S3Ti (Cmcm, #63), (010)-plane biaxial strain: +1.5% | HSEsol | computed smallest valence-to-conduction band gap at the same k-point 0.998 eV; vs experiment: unstrained S3Ti (P21/m): band gap 1.3 eV
CCuS2W2 (P3m1, #156) | LDA | DOS within ~0.2 eV of EF 0.544 states/eV per atom